Crystal; Space group; Theory; Result
K3Ac2PuO6; C2/m; r2SCAN+U; "nearest-neighbour Pu–O distance 2.41 Å; nearest-neighbour Ac–O distance 2.53 Å; nearest-neighbour K–O distance 2.82 Å"
C16H12I2; R-3m; r2SCAN+rVV10; "nearest-neighbour C–H distance 1.09 Å; shortest C–C distance 1.45 Å; nearest-neighbour C–I distance 2.17 Å"
Y12Si5S28; P1; r2SCAN; "nearest-neighbour Si–S distance 2.10 Å; nearest-neighbour Y–S distance 2.66 Å"
RbCdClF2; P4mm; r2SCAN; "nearest-neighbour Cd–F distance 2.22 Å; nearest-neighbour Cd–Cl distance 2.49 Å; nearest-neighbour Rb–F distance 2.81 Å"